First-principles data

interstitial N2 molecule in a-InGaZnO of composition In:Ga:Zn = 2:1:2, adjacent to a void, where the charge 0 state is an N2 molecule with no metal bound to either N, Fermi energy at the conduction band edge, relative to gaseous N2 by DD-PBE0 (remark: a learned potential made the glass; not checked against measurements; without dispersion; one site in one model; includes a lasting rearrangement of the glass) → ΔE_f (charge 0) 1.43 eV
Al(acac)I adsorbed on Al/Cu-terminated θ-CuAl2(101), acac: acetylacetonate by r2SCAN+rVV10//rev-vdW-DF2 (remark: the same calculation in rev-vdW-DF2 missed its lab check) → formation energy referenced to solid Al and gas-phase CH4, H2O, HI and H2 1.54 eV
interstitial H defect in the near-interface region of a HfO2/SiO2/Si0.75Ge0.25(001) stack with the Si0.75Ge0.25 strained to match Si, 0.3 Å into the amorphous SiO2 from interface 4, the lower (001) face of Si0.75Ge0.25 against SiO2, bonded to 1 O at charge +1, bonded to 1 Si at charge -1, Fermi level at the VBM of Si0.75Ge0.25, against H2 molecules by HISS (remark: one site in one model; not converged with the cell's size; its depth differs with its charge; not checked against measurements) → ΔE_f, charge state -1 0.63 eV
interstitial Cl in amorphous InGaZnO4 (cooled at 270 K/ps), at a site where it rests at charge -1 as a chloride ion, with Cl bonded to In at 2.53 Å, In at 2.71 Å, Fermi level at the conduction band minimum, against ½Cl2 by HSE06 (relaxed in HSE06) (remark: a learned potential made the glass; not checked against measurements; one site in one model) → ΔE_f (charge -1) -1.79 eV